Computed values

At the r2SCAN+U+rVV10 level, Cl₈Ga₂Mn (space group C2/m) shows a D_calc of 2.78 g/cm^3.
According to DFT-r2SCAN, TlCr2RuO8 (space group C2/m) has a D_calc of 4.82 g/cm^3, a ΔE vs. competing phases of 22 meV/atom and a cohesive energy E_c of 4.77 eV atom⁻¹.